Calculated properties

Crystal  Symmetry  Method  Shear elastic modulus [GPa]  Modulus of elasticity in tension [GPa]
Sc4GeS2  Cmcm  r2SCAN meta-GGA  52  132
SrCuSn<sub>2</sub>  Cmcm  r2SCAN meta-GGA  30  75